Formula	Space group	System	Method	Remark	Result	observed
formation of Ta(HCl)N* from Ta(NH)Cl* on the N-terminated (10-11) facet of ε-phase TaN	-	-	optB88-vdW//rev-vdW-DF2	this method puts whole depositions too far uphill	reaction energy with each species adsorbed separately 2.37 eV	-
gaseous TeO2Cl2	-	name: dichlorodioxotellurium	B2GP-PLYP-D3(BJ)//ωB97X-D3(BJ)	-	adiabatic electron affinity EA_ad 3.35 eV	-
dissociation of cyclo[CH2CH2CHCHCH]* into CpH* and H* on the Mo(321) surface	-	-	optB88-vdW//rev-vdW-DF2	not checked against measurements	reaction energy with each species adsorbed separately -0.40 eV	-
neutral Ge atom interacting with a neutral Tl atom in vacuum	-	spin treatment: unrestricted, state: lowest found	scalar-relativistic Hartree-Fock	unlike r2SCAN's	difference between the numbers of majority- and minority-spin electrons at 0.35 Å 3	-
fragmentation of an isolated BCl3(NH3) molecule into BCl3⁻ and NH3 upon electron attachment	-	-	ωB97M-V//ωB97X-D3(BJ)	not checked against measurements	0 K thermochemical threshold energy 0.58 eV	-
monoclinic IGZO (InGaZnO4)	P2/m, No. 10	tin–vacancy defect pair (Sn_Ga–V_Ga), Ga and Zn ordered in rows, charge -1, spin 1/2, about C1 symmetry, nucleus: O with 3 In at 2.09 to 2.11 Å, 3.17 Å from the atom with the most spin	PBEsol on HSE06 geometries	this charge is never the stable one	¹⁷O Fermi contact term -5.91 MHz; anisotropic ¹⁷O hyperfine coupling constant b (A∥ = a + 2b) -10.6 MHz; ¹⁷O quadrupolar coupling constant C_Q 2.30 MHz; atomic spin population (Voronoi partitioning) 0.071 electrons	-
amorphous HfO2 with 6.7 OH per nm²	-	reaction O-H* + O-Hf(NEtMe)3* → (O)2Hf(NEtMe)2* + HNEtMe (later ligand exchange; following O-H* + Hf(NEtMe)4 → O-Hf(NEtMe)3* + HNEtMe; the grafted Hf is bonded to two O and one OH of the surface), 1.19 nm² cell	r2SCAN+rVV10	one patch of a glass that a learned potential made	d(H–N) at the TS (bond formed) 1.47 angstrom; transition-state interatomic distance of the O–H bond broken in the reaction 1.11 angstrom; transition-state interatomic distance of the Hf–N bond broken in the reaction 2.18 angstrom; ν_i(TS), lower bound 321 cm-1	-
ethylene glycol adsorbed on hydroxylated α-Al2O3(0001), with 15.3 bridging OH per nm²	-	molecular adsorption, coverage 0.73 nm⁻²	r2SCAN+rVV10	not checked against measurements	ΔE_ads (negative means binding) -1.03 eV	-
aqueous Si–Ge oxidation reaction between H2O2 and the SiHF2–GeH3 molecular cluster model of SiGe	-	with 3 extra water molecules treated explicitly, 1 mol L⁻¹ etchant, oxidation via a multistep mechanism	r2SCAN-D4/SMD//B3LYP-D4	this method missed its lab check	reactant-complex free energy at 25 °C, referenced to the free reactants 24.9 kJ mol⁻¹; relative Gibbs energy of TS1 (Si-O bond forming and H transfer, 25 °C, separated reactants taken as zero) 19.2 kJ mol⁻¹; ΔG(INT) vs. separated reactants (adduct, 25 °C) 18.1 kJ mol⁻¹; G(TS2) − G(separated reactants) at 25 °C (TS2: Ge–O formation, Si–Ge and O–O cleavage, H transfer) 16.8 kJ mol⁻¹; ΔG of the product complex vs. separated reactants (25 °C) -445.7 kJ mol⁻¹	-
amorphous SiO2 film surface with an areal OH density of 4.1/nm²	-	H2 adsorbed on a full inhibitor layer of pivalic acid (bound by tBuCOOH + OH* → C5H9O2* + H2O; 2.8 per nm²), supercell area of 1.45 nm²	transition-state theory on rev-vdW-DF2//r2SCAN+rVV10	r2SCAN+rVV10 missed its lab check on layers' densities and losses; one patch of a glass that a learned potential made; the slab has a lower form	Arrhenius E_des for intact molecular desorption at 250 °C 0.04 eV; log10 of the molecular desorption rate constant in s⁻¹ at 150 °C 12.2; log10 of the molecular desorption rate constant in s⁻¹ at 250 °C 12.3; log10 of the molecular desorption rate constant in s⁻¹ at 350 °C 12.3; log10 of the molecular desorption rate constant in s⁻¹ at 450 °C 12.4	-
bare Si(001)-2×1 surface with one Sb atom buried just below the reaction site	-	reaction GeH4(g) → GeH3* + H* (dissociative adsorption) at the two atoms of one dimer (bare Si and bare Si), surface supercell of 2.36 nm²	transition-state theory on RPBE//r2SCAN+rVV10	r2SCAN+rVV10 missed its lab check on barriers; a barrierless path may exist	log10 of the rate in s⁻¹ per unoccupied site for gas-phase reactant at 1 Torr crossing the barrier at 400 °C -0.7; log10 of the rate in s⁻¹ per unoccupied site for gas-phase reactant at 1 Torr crossing the barrier at 600 °C 0.2; log10 of the rate in s⁻¹ per unoccupied site for gas-phase reactant at 1 Torr crossing the barrier at 800 °C 0.7; log10 of the rate in s⁻¹ per unoccupied site for gas-phase reactant at 1 Torr crossing the barrier at 1000 °C 1.2	-
cubic copper (Cu)	Fm-3m, No. 225	Cu vacancy at the 60° 1/2⟨110⟩ dislocation, 1/2⟨110⟩(111) slip system, dislocation line along ⟨110⟩, one defect every 7.6 Å along the dislocation	RPBE on PBEsol geometries	the same calculation in r2SCAN missed its lab check	defect–dislocation interaction energy, with attraction counted as positive 0.29 eV	-
amorphous In-Ga-Zn oxide (In:Ga:Zn = 1:3:6)	-	O atom (bonded to 1 Ga and 3 Zn; 3.80 Å from the defect) at interstitial H (charge +1; as a hydroxyl; nearest metals Zn at 2.4 Å, Zn at 2.5 Å, Zn at 2.6 Å, Zn at 2.8 Å and Zn at 2.9 Å)	r²SCAN	not checked against measurements; a learned potential made the glass; includes a lasting rearrangement of the glass; without the cell's charged background, about 0.2 eV higher per unit of positive charge; with the core hole its sign may differ	initial-state ΔBE(O 1s) vs. the O mean in the defect-free film 0.40 eV; initial-state ΔBE(O 1s) vs. the same atom without the defect -0.01 eV	-
(001)-oriented monoclinic HfO2 on amorphous SiO2	-	interstitial H (charge +1; 1.5 Å into the amorphous SiO2 from the interface; nearest its centre are H at 0.0 Å, O at 1.0 Å and O at 2.1 Å) in a stack	PBEsol on HSE06 geometries	atoms' shifts narrowly missed their lab check; one small model of the interface	initial-state Si 2p XPS shift produced by the defect at a single atomic site 3.9 Å from its center 0.33 eV	-
amorphous 2:1:3 indium-gallium-zinc oxide	-	Zn atom (bonded to 4 O; to 5 O without the defect; 2.11 Å from the defect) at an O vacancy (charge +2; the missing O was bonded to 1 In, 1 Ga and 2 Zn; nearest metals Zn at 2.1 Å, Zn at 2.1 Å, In at 2.4 Å, Ga at 2.6 Å and In at 3.0 Å)	LAK on r2SCAN geometries	such values missed their lab check; a learned potential made the glass	⁶⁷Zn quadrupolar coupling constant C_Q -25.9 MHz	-
non-crystalline Ga2O3	-	O atom (bonded to 3 Ga; 2.55 Å from the defect) (the lower in coupling of 2 such) at an O vacancy holding one H (charge -1; as H on metal; the missing O was bonded to 3 Ga; nearest metals Ga at 1.6 Å, Ga at 1.9 Å, Ga at 2.4 Å, Ga at 3.2 Å and Ga at 3.5 Å)	r²SCAN	such values missed their lab check; a learned potential made the glass; metals trap two of the electrons, and in HSE06 such forms are almost never as stable as charge +1	¹⁷O NMR quadrupolar coupling parameter C_Q 5.91 MHz; EFG asymmetry parameter η 0.42	-
Rh	Fm-3m	free-standing 1.06 nm diameter [111] nanowire, 42 atoms per repeat, 300 K, current along the wire	r²SCAN	not checked against measurements; magnetic here, unlike the bulk, perhaps spuriously; functionals differ widely on its moments; the k-mesh may miscount a channel	G_ball (ΔE_F = -0.2 eV) 5.86 G₀; G_ball (ΔE_F = -0.1 eV) 6.23 G₀; G_ball (ΔE_F = +0.1 eV) 5.72 G₀; G_ball (ΔE_F = +0.2 eV) 4.77 G₀	-
the gas-phase dissociative ionization e⁻ + SiFCl2Br → SiFClBr + Cl⁺ + 2 e⁻	-	-	r2SCAN-D4//ωB97X-D3(BJ)	not checked against measurements	0 K thermochemical threshold energy 17.64 eV	-
a shorted capacitor of polar (Pca21) Hf0.5Zr0.5O2 (001) between O-ended IrO2(100) electrodes	-	4 cation planes thick, ordered alloy, rutile IrO2 strained to fit the film, abrupt single-domain model, polarization counted from cubic fluorite, polarity named as it started	r2SCAN+rVV10	not checked against measurements; rough, as the film has no bulk-like middle; the film distorted out of its phase	zero-field surface-normal polarization of the local structure at mid-thickness (cubic fluorite taken as P = 0) 3.7 μC/cm²; out-of-plane strain at the film centre with respect to bulk constrained to the same in-plane lattice 1.3 %	-
the second transition state in the aqueous cleavage of the Si-N bond of Si(NHSiH3)2F-NHSiH3 (a cluster model of silicon nitride) by H3PO4 with H3O⁺	-	3 further explicit waters, etchant at 1 mol/L, its parts already together, associative path; at this point: Si-N breaks	ωB97M-V/SMD//B3LYP-D4	-	intrinsic atomic orbital (IAO) charge on the Si center 1.90 e; leaving-nitrogen IAO charge -1.03 e	-
bare Ru(0001)	-	dichlorobis(cyclopentadienyl)hafnium adsorbed on a full inhibitor layer of aniline (bound by aniline → C6H6N* + ½ H2; 1.9 per nm²), less one molecule per cell,, 1.57 nm² cell	optB88-vdW//r2SCAN+rVV10	not checked against measurements	molecular adsorption energy, E(surface + molecule) − E(surface) − E(molecule) -1.39 eV	-
the gas-phase dissociative ionization e⁻ + HF → F + H⁺ + 2 e⁻	-	-	B2GP-PLYP-D3(BJ)//ωB97X-D3(BJ)	not checked against measurements	0 K thermochemical threshold energy 19.26 eV	-
tetragonal zirconium trialuminide (ZrAl3)	I4/mmm, No. 139	(103)-oriented surface, outer planes as cut: Al/Zr/Al/Al at depths of 0.0/0.5/0.8/1.2 Å, axes: 4.0 × 4.0 × 17.3 Å	optB88-vdW//rev-vdW-DF2	not checked against measurements	workfunction 4.37 eV	ZrAl3 (phase not stated): work function = 3.31 eV (1400 K, approximate)
zinc-blende gallium phosphide	-	oxygen diffusing interstitially, path: the lowest for long-range travel, charge 0	r²SCAN	not checked against measurements	E_mig 2.31 eV; ΔV_m (> 0 if the migration barrier rises under compression) -0.7 Å³; strain derivative of the migration barrier for biaxial strain in the (001) plane (tensile positive), minimum over orientations -15 meV/%; highest slope of migration energy vs. tensile biaxial strain in the (001) plane among hop orientations 44 meV/%; minimum strain derivative of the migration barrier over orientations, uniaxial stress along [110] (tensile strain positive) -8 meV/%; (∂E_m/∂ε)_max over orientations, uniaxial stress along [110], tension positive 42 meV/%	-